InGaZnO<sub>4</sub> in a low-density amorphous state at 5.24 g/cm³, O atom (neighbours Ga at 1.84 Å (which has 4 O), In at 2.11 Å (5 O), In at 2.12 Å (4 O); 2.98 Å from the defect) at an O vacancy (charge +2; the missing O was bonded to 2 In and 2 Zn; nearest metals Zn at 2.3 Å, In at 2.5 Å, Zn at 3.1 Å, Ga at 3.3 Å and In at 3.3 Å) | DFT (r2SCAN) (remark: such values missed their lab check; a learned potential made the glass) | quadrupole coupling C_Q of ¹⁷O 5.80 MHz | field-gradient asymmetry η 0.31